Simulation summary

When gold incorporated on the cobalt sublattice (next to 4 Al, 4 Co and 4 Ta) in Al3Co3NbTa in P4mm, no. 99 (sublattice concentration 1/12) is calculated with SOGGA (remark: doubtful: it includes the strain energy of another functional's geometry), the substitution energy E_sub is 0.26 eV. We ran MS1 on selenium incorporated on the chlorine sublattice (site 1 of 6) in TcKCl3 in Cc, no. 9 (sublattice concentration 1/24) (remark: doubtful: it includes the strain energy of another functional's geometry) and found that its substitution energy E_sub is 1.27 eV. When S substituting for N (next to 1 In, 2 Sc and 3 Y) in Y3Sc3In2N8 in P2/m (1 in 16) is calculated with PET-OMat-S (machine-learned potential), the substitution energy E_sub is 0.59 eV. We ran vdW-DF-cx on Sb substituting for Se (next to 1 Cu and 1 Nb) in KCu2NbSe4 in Pm (1 in 16) (remark: doubtful: it includes the strain energy of another functional's geometry) and found that its substitution energy E_sub is 2.42 eV. When zinc incorporated on the mercury sublattice in HgAg2SiS4 in Pmn2_1, no. 31 (sublattice concentration 1/4) is calculated with SevenNet-0+D3(BJ) (machine-learned potential), the substitution energy E_sub is -1.17 eV. We ran r²SCAN on Nb substituting for Hf in HfZr2SnSe8 in P-3m1 (1 in 4) (remark: doubtful: it includes the strain energy of another functional's geometry) and found that its substitution energy E_sub is 2.18 eV. We ran LDA on lithium incorporated on the sodium sublattice in Be4NaAs3 in P4/mmm, no. 123 (sublattice concentration 1/8) (remark: doubtful: it includes the strain energy of another functional's geometry) and found that its substitution energy E_sub is 0.33 eV. When indium incorporated on the gallium sublattice (site 2 of 5) in Ga7CuBa2 in Cmm2, no. 35 (sublattice concentration 1/21) is calculated with HSE, the substitution energy E_sub is 0.19 eV.